Simulation summary

At the r²SCAN level, CaAg5Cd (I-4m2) shows a resistivity ρ at 300 K of 8.7 micro-ohm cm.
At the derived from AMSET without the carriers' screening of phonons (r2SCAN's bands fitted to HSE06's, with spin-orbit coupling), and from the phonons' Boltzmann equation (r2SCAN+rVV10) level, rhombohedral BiSrBaI (R3m, no. 160) (temperature: 900, bands: hse06, carriers: electrons, doping: 19) shows a peak n-type ZT at 900 K with the lattice thermal conductivity scaled from 300 K of 1.59.